First-principles data

compound  space group  system  functional  remark  result
Pt5Cu7  P3m1  -  hybrid DFT (HSE06)  -  energy of formation -0.2 eV per atom
UOSe  P4/nmm  (100) face, film 5.7 angstroms in thickness  MS0  -  ionization potential 4.3 eV
In3NP2  I-4m2  Fe_In defect (next to 2 N and 2 P), 1 in every 15 substituted  DFT (LDA)  doubtful: the moment doesn't fit the electron count, so bands are partly filled on this k-mesh  net spin moment of the cell 4.899 μB; largest spin moment on one atom 3.632 μB
Nb2W5Mo5  C2/m  V_Nb[0] defect, supercell size: 36 atoms  hybrid DFT (HSE06)  -  density of states within about 0.4 eV of the Fermi level 0.425 states/eV per atom